Computed values

When orthorhombic Rh₂Nb (Cmcm) is calculated with HSE06, the electronic density of states near the Fermi level (within about 0.2 eV) is 0.485 states/eV per atom.
When Rb2CrBr4 (I4/mmm) (on the lattice of Rb2CrCl4) is calculated with PBEsol, the electronic density of states near the Fermi level (within about 0.2 eV) is 0.130 states/eV per atom, the spin polarisation of the electronic states near the Fermi level is 99.95 % and the largest local spin magnetic moment μ_spin is 3.521 Bohr magnetons.
When orthorhombic Sn₂AgTe₃ (Immm) (+2% uniaxial strain along [010]) is calculated with r²SCAN, the electronic density of states near the Fermi level (within about 0.2 eV) is 0.377 states/eV per atom, the strain energy is 3.291 meV per atom and the applied uniaxial stress (σ > 0 for tension) is 1.672 GPa.
When trigonal HfIn₂N₃ (P-3m1) is calculated with HSE06, the electronic density of states near the Fermi level (within about 0.2 eV) is 0.210 states/eV per atom, the G_Hill is 98.75 GPa, the polycrystalline Young's modulus (Hill) is 247.3 GPa, the elastic modulus C11 is 331.8 GPa, the elastic modulus C12 is 105.8 GPa and the elastic modulus C13 is 73.79 GPa.
When tetragonal CuIrAg₄ (I422) (on the lattice of Mg4IrCu) is calculated with PBEsol, the electronic density of states near the Fermi level (within about 0.2 eV) is 0.540 states/eV per atom, the unscreened plasma energy averaged over polarisation directions is 3.314 eV, the bare in-plane plasma frequency ω_p,ab is 3.236 eV, the ħω_p,c is 3.464 eV, the direction-averaged resistivity scaling figure of merit (ρ_0λ) is 20.70 10⁻¹⁶ Ω m² and the basal-plane ρλ is 21.54 10⁻¹⁶ Ω m².
When orthorhombic InAuNi (Imma) (+3% uniaxial strain along [010]) is calculated with PBEsol, the electronic density of states near the Fermi level (within about 0.2 eV) is 0.437 states/eV per atom, the strain energy is 3.597 meV per atom and the applied uniaxial stress (σ > 0 for tension) is 2.227 GPa.
When Sn2S3Te (Pm) is calculated with rVV10, the electronic density of states near the Fermi level (within about 0.2 eV) is 0.193 states/eV per atom.
We ran r²SCAN on cubic AgZnSc₂ (Fm-3m) and found that its electronic density of states near the Fermi level (within about 0.2 eV) is 0.723 states/eV per atom, its Fermi-surface average of v_F is 4.698 10⁵ m/s, its unscreened plasma energy averaged over polarisation directions is 5.172 eV and its direction-averaged resistivity scaling figure of merit (ρ_0λ) is 10.01 10⁻¹⁶ Ω m².
When trigonal Au₂GeSTe₂ (P3m1) (on the lattice of In2GeSTe2) is calculated with HSE06 (remark: doubtful: a control may not isolate what it is meant to, or may not be quite as described), the electronic density of states near the Fermi level (within about 0.2 eV) is 0.474 states/eV per atom.
When cubic InCo (Pm-3m) (on the lattice of RhIn) is calculated with HSE06, the electronic density of states near the Fermi level (within about 0.2 eV) is 0.552 states/eV per atom, the spin polarisation of the electronic states near the Fermi level is -73.58 % and the largest local spin magnetic moment μ_spin is 1.779 Bohr magnetons.
We ran LDA on tetragonal Be₂BaAs₂ (I4/mmm) (on the lattice of BaBe2P2) and found that its electronic density of states near the Fermi level (within about 0.2 eV) is 0.068 states/eV per atom.
We ran GAM on cubic AgPd₆Pt (Fm-3m) and found that its electronic density of states near the Fermi level (within about 0.2 eV) is 1.728 states/eV per atom.
When trigonal Ga₂CrO₄ (P-3m1) is calculated with rVV10+SOC, the electronic density of states near the Fermi level (within about 0.2 eV) is 0.330 states/eV per atom, the largest local spin magnetic moment μ_spin is 3.141 Bohr magnetons and the magnitude of the largest atomic orbital magnetic moment is 0.033 Bohr magnetons.
We ran LDA on hexagonal RhIr (P-6m2) and found that its electronic density of states near the Fermi level (within about 0.2 eV) is 1.415 states/eV per atom, its Fermi-surface average of v_F is 4.277 10⁵ m/s, its unscreened plasma energy averaged over polarisation directions is 8.190 eV, its bare in-plane plasma frequency ω_p,ab is 7.850 eV, its ħω_p,c is 8.832 eV and its direction-averaged resistivity scaling figure of merit (ρ_0λ) is 4.064 10⁻¹⁶ Ω m².
When monoclinic Pt₅Ge (C2/m) is calculated with PBEsol, the electronic density of states near the Fermi level (within about 0.2 eV) is 0.894 states/eV per atom, the G_Hill is 46.68 GPa, the polycrystalline Young's modulus (Hill) is 131.7 GPa, the ν (Hill average) is 0.411, the longitudinal sound velocity v_l (polycrystalline) is 4.008 km s⁻¹ and the v_t (polycrystal) is 1.557 km s⁻¹.
When AuPd2Sn (P4/mmm) is calculated with PBEsol, the electronic density of states near the Fermi level (within about 0.2 eV) is 0.615 states/eV per atom, the Fermi-surface average of v_F is 4.549 10⁵ m/s, the G_Hill is 37.44 GPa, the polycrystalline Young's modulus (Hill) is 104.5 GPa, the elastic modulus C11 is 208.0 GPa and the elastic modulus C12 is 135.4 GPa.
When cubic In₂Pd (Fm-3m) is calculated with rSCAN, the electronic density of states near the Fermi level (within about 0.2 eV) is 0.360 states/eV per atom and the Fermi-surface average of v_F is 12.25 10⁵ m/s.
We ran HSE06 on cubic RhTi₃ (Pm-3n) (on the lattice of Ti3Au) and found that its electronic density of states near the Fermi level (within about 0.2 eV) is 1.041 states/eV per atom.
We ran r²SCAN on tetragonal GaCu₂BaS₄ (I-42m) and found that its electronic density of states near the Fermi level (within about 0.2 eV) is 0.480 states/eV per atom.
When Mn4STe3 (R3m) (on the lattice of Zn4STe3) is calculated with GAM, the electronic density of states near the Fermi level (within about 0.2 eV) is 0.319 states/eV per atom, the spin polarisation of the electronic states near the Fermi level is -69.92 % and the largest local spin magnetic moment μ_spin is 4.464 Bohr magnetons.
When hexagonal Al₂Y (P6/mmm) (-2% biaxial strain in the (0001) plane) is calculated with PBEsol, the electronic density of states near the Fermi level (within about 0.2 eV) is 0.406 states/eV per atom, the Fermi-surface average of v_F is 5.948 10⁵ m/s and the average in-plane stress (tensile positive) is -3.419 GPa.
When tetragonal GaZnTiTa (I-4m2) is calculated with PBEsol, the electronic density of states near the Fermi level (within about 0.2 eV) is 0.566 states/eV per atom, the Fermi-surface average of v_F is 4.250 10⁵ m/s, the G_Hill is 70.33 GPa, the polycrystalline Young's modulus (Hill) is 182.8 GPa, the elastic modulus C11 is 201.7 GPa and the elastic modulus C12 is 132.6 GPa.
We ran HSE06 on tetragonal ZnPd₂V (P4/mmm) and found that its electronic density of states near the Fermi level (within about 0.2 eV) is 0.439 states/eV per atom, its Fermi-surface average of v_F is 5.360 10⁵ m/s, its G_Hill is 81.11 GPa, its polycrystalline Young's modulus (Hill) is 211.6 GPa, its elastic modulus C11 is 342.4 GPa and its elastic modulus C12 is 74.77 GPa.
When trigonal In₂AgAuPd (P3m1) is calculated with PBEsol, the electronic density of states near the Fermi level (within about 0.2 eV) is 0.388 states/eV per atom, the elastic modulus C11 is 131.1 GPa, the elastic modulus C12 is 108.6 GPa, the elastic modulus C13 is 70.11 GPa, the elastic modulus C33 is 175.4 GPa and the elastic modulus C44 is 25.58 GPa.
When hexagonal Mn₂CuAgO₄ (P-6m2) is calculated with HSE06 (remark: not the ground state), the electronic density of states near the Fermi level (within about 0.2 eV) is 0.178 states/eV per atom, the spin polarisation of the electronic states near the Fermi level is 100 % and the largest local spin magnetic moment μ_spin is 3.792 Bohr magnetons.
When trigonal Al₂Ta₃ZrC₂ (P3m1) is calculated with optB88-vdW, the electronic density of states near the Fermi level (within about 0.2 eV) is 0.356 states/eV per atom.
When trigonal Mo₄NbV (P-3m1) is calculated with r2SCAN+rVV10 (remark: doubtful), the electronic density of states near the Fermi level (within about 0.2 eV) is 0.483 states/eV per atom.
When orthorhombic ZnV₅ (Cmmm) is calculated with vdW-DF, the electronic density of states near the Fermi level (within about 0.2 eV) is 1.199 states/eV per atom.
When tetragonal Al₂Zr₃Sc (P-4m2) (on the lattice of ScZr3Sn2) is calculated with HSE06, the electronic density of states near the Fermi level (within about 0.2 eV) is 0.590 states/eV per atom.
When hexagonal HfTe₂ (P6₃mc) (+1% biaxial strain in the (0001) plane) is calculated with optB88-vdW, the electronic density of states near the Fermi level (within about 0.2 eV) is 0.204 states/eV per atom, the strain energy is 1.844 meV per atom and the average in-plane stress (tensile positive) is 0.906 GPa.
When monoclinic MoAs₂ (C2/m) (+1.6% biaxial strain in the (001) plane) is calculated with r²SCAN, the electronic density of states near the Fermi level (within about 0.2 eV) is 0.379 states/eV per atom, the strain energy is 7.416 meV per atom and the average in-plane stress (tensile positive) is 4.202 GPa.
When monoclinic La₂Al (C2/c) is calculated with PBEsol, the electronic density of states near the Fermi level (within about 0.2 eV) is 1.182 states/eV per atom, the unscreened plasma energy averaged over polarisation directions is 3.552 eV and the direction-averaged resistivity scaling figure of merit (ρ_0λ) is 14.48 10⁻¹⁶ Ω m².